According to HSE, the La–Li complex (La_Hf–Li_i) in monoclinic HfO2 (q = +1, S = 1/2, approximately C1 symmetry) has a net spin on all the Hf atoms of -0.03 electrons, a net spin on all the La atoms of 0.01 electrons, a net spin on all the Li atoms of 0.00 electrons and a net spin on all the O atoms of 1.02 electrons.